C15 ZrNi2
functional: PBE
heat of formation: -0.43 eV atom⁻¹

NaGeO(AsO4) (C2/c)
functional: r²SCAN
magnetic moment: 0.00 μB per atom

Cs2PdSb2 (P4/mmm)
functional: HSE06
computed band gap Eg: 0.42 eV

Tl2MnSnSe4 (I-42m)
functional: r²SCAN+rVV10
ρ: 6.85 g/cm³
formation energy with respect to competing phases: -6 meV per atom
cohesion energy: 3.41 eV atom⁻¹